According to B2GP-PLYP-D3(BJ)//ωB97X-D3(BJ), gaseous OBr2 (name: oxygen dibromide) has an adiabatic ionization energy of 10.08 eV. At the HISS level, an interstitial N2 molecule in amorphous In-Zn oxide (In:Zn = 5:1) (at a site beside a void where it rests at charge 0 as an N2 molecule, with N bonded to In at 2.63 Å, and N bonded to In at 2.62 Å, Fermi level at the conduction band minimum, against N2 gas) (remark: a learned potential made the glass; not checked against measurements; without dispersion; one site in one model) shows an energy required to form the defect in charge state 0 of 1.77 eV. According to r2SCAN+rVV10, initially bare bixbyite In2O3(111), after replacing 3.4 O per nm² by S (1.78 nm² cell) has a number of broken back bonds per cell of 0.0. At the rev-vdW-DF2 with HSE06 band edges level, In substituting for Pb (InPb) in tetragonal perovskite PTO (chemical potentials referenced to the elemental phases) (remark: not checked against measurements) shows a formation energy with the Fermi level at midgap of 0.69 eV and a thermodynamically stable charge state at E_F = E_VBM + E_g/2 of 1 e. At the r2SCAN+rVV10 level, the reaction N-H* + Ru(tmm)(CO)3 → N-Ru(CO)3(tmm·H)* (Ru(tmm)(CO)3 = tricarbonyl(trimethylenemethane)ruthenium) at a full inhibitor layer of methanesulfonic acid (bound by MeSO3H + NH2* → CH3SO3* + NH3; 3.4 per nm²), less one molecule per cell, on amorphous Si₃N₄ with surface densities of 4.3 NH₂ and 4.3 NH per nm² (supercell area of 1.16 nm²) (remark: not checked against measurements; its edge-sharing tetrahedra may be unusually reactive; one patch of a glass that a learned potential made; the slab has a lower form) shows a transition-state energy relative to the separated reactants of 1.21 eV, an activation barrier from the adsorbed state of 1.87 eV, an inhibitor-induced shift in transition-state energy (inhibited minus uninhibited surface, each at its best site) of 0.83 eV and a reaction energy to the adsorbed products, relative to the separated reactants of 0.70 eV. According to ωB97M-V//r2SCAN+rVV10, CF₃COOH adsorbed at the bare (111) facet of Cu₂O (coverage 0.81 per nm², reacted: split into C2O2F3 (on Cu) and H (on O), 1 O-H bond opened) (remark: not checked against measurements; other products may be lower) has a ΔE_ads, reactive, from the gas phase (exothermic < 0) of -1.87 eV. At the HSE06-D3//r2SCAN+rVV10 level, AlMe2Cl adsorbed on fluorinated β-Ga2O3(010), with 2.9 terminal F and 8.7 bridging F per nm² (coverage 0.73 per nm², reacted: split into AlCH3 (on F and O), CH3 (on Ga) and Cl (on Ga), 1 Al-C and 1 Al-Cl bonds opened) (remark: not checked against measurements; counts from the monomer, though the vapour can be largely dimers; the surface is metastable, as it has a lower form; other products may be lower) shows a ΔE_ads, reactive, from the gas phase (exothermic < 0) of -3.45 eV. At the transition-state theory on HSE06-D3(BJ)//r2SCAN+rVV10 level, H2 adsorbed on surface product of Ru(CpEt)2 + O-H* → O-Ru(CpEt)* + HCpEt on a-HfO₂ with 6.7 OH sites per square nanometer (1.19 nm² surface unit cell, gas-phase pressure of 10 Pa) (remark: not checked against measurements; one patch of a glass that a learned potential made; the adsorbed molecule has a nearly broken bond; the reference surface relaxed to a lower form) shows a base-10 logarithm of the equilibrium fractional coverage of the intact adsorbate at 250 °C, without reactions of -8.9. At the rev-vdW-DF2//r2SCAN+rVV10 level, the removal of one surface atom as AlF3(g) on hydroxylated α-Al2O3(0001), with 15.3 bridging OH per nm², after adsorbing 4.4 HF per nm² (1.37 nm² cell) (remark: not checked against measurements; a rebuilt layer, which a real surface needn't reach; an upper bound) shows an energy required for removal at the least strongly held site found, any ligands being taken from the surface of 4.04 eV. At the r2SCAN+rVV10 level, a 180° domain wall lying on (112̄0) in R3c LiNbO₃ (Y-wall, +1% biaxial strain in the plane normal to the polar axis) (remark: not checked against measurements) shows a calculated bandgap (of a single domain, on the supercell's k-mesh) of 4.0 eV, a calculated bandgap (with the walls, on the supercell's k-mesh) of 3.5 eV, a valence band maximum relative to that of a single domain of 0.07 eV and an E_c − E_c(single domain) of -0.41 eV. At the ωB97M-V//ωB97X-D3(BJ) level, the appearance of H⁺ from gaseous GeH₃(NH₂) under electron impact (co-products: GeH₂(NH₂) + 2 e⁻) (remark: not checked against measurements) shows a 0 K thermochemical threshold energy of 16.85 eV. At the r2SCAN-D4//ωB97X-D3(BJ) level, the gas-phase dissociative electron attachment e⁻ + Ti(vinyl)(OMe)3 → Ti(OMe)3⁻ + C2H3 (remark: not checked against measurements) shows a 0 K thermochemical threshold energy of 2.82 eV. According to HSE06 ΔSCF, an In atom (bonded to 5 O at 2.04 to 2.19 Å; 3.1 Å from the defect's centre; 3.4 Å into the amorphous InGa3Zn2O8 from the interface) at C on O's site with added H (charge +4; spin moment 1 μB; 1.0 Å into the amorphous InGa3Zn2O8 from the interface) in a stack of all-amorphous HfO₂-on-InGa₃Zn₂O₈ stack (remark: atoms' shifts narrowly missed their lab check; one small model of the interface; the mean of any spin-split line; includes a wider rearrangement of the stack; atoms move off their sites; a lower structure may be missing) has an In 3d chemical shift from the average binding energy in the bulk-like region of the amorphous InGa₃Zn₂O₈ in the absence of the defect of 0.66 eV. At the PBEsol level, the band of the symmetric Si-C stretch of CH3 bonded to Si (one mode per cell) at the reacting site after the step Si-H* + SiMe3(NMe2) → Si-SiMe3* + HNMe2 on (2×1)-reconstructed Si(100) surface with each dimer atom capped by a single H (simulation cell of 1.2 nm²) (remark: not checked against measurements; the product may have lower forms; rough, from few k-points) shows an infrared intensity per cell, sum of the two in-plane polarizations of 9.1 km/mol. At the r2SCAN level, an O atom (bonded to 3 In; 3.09 Å from the defect) at an O vacancy holding two H (charge 0; as two H on metals; the missing O was bonded to 1 In and 2 Ga; nearest metals Ga at 1.8 Å, In at 2.2 Å, Ga at 2.5 Å, Ga at 2.9 Å and Ga at 3.5 Å) in amorphous In-Ga oxide (In:Ga = 3:1) (remark: such values missed their lab check; a learned potential made the glass) shows a nuclear quadrupole coupling constant C_Q of ¹⁷O of 6.29 MHz and a quadrupolar asymmetry parameter η_Q of 0.49. According to RPBE//rev-vdW-DF2, CF4 adsorbed on Ir(211) (remark: the same calculation in rev-vdW-DF2 missed its lab check) has a binding energy to the surface (negative if bound) of 0.09 eV and an E_f [HF(g)/CH₄(g)/H₂(g) reference] of 3.06 eV.